First-principles data

[DFT (PBEsol)] chalcopyrite CdGeAs₂ (I4̄2d), substitutional Cr impurity at the Ge site, 1 in 8: total magnetic moment per cell = 2 μ_B, largest atomic spin magnetic moment = 2.081 μ_B